First-principles data

A C substitutional on O (C_O) in B1 MgO (charge +2, spin 1, about C2v symmetry, nucleus: Mg with 5 O at 2.01 to 2.14 Å and 1 C at 2.29 Å, 2.29 Å from the atom with the most spin, mean of 2 alike) was studied in PBEsol on HSE06 geometries (remark: this charge is never the stable one), where its ²⁵Mg quadrupolar coupling constant CQ equals 1.22 MHz and its atomic spin population (Voronoi partitioning) equals 0.052 electrons.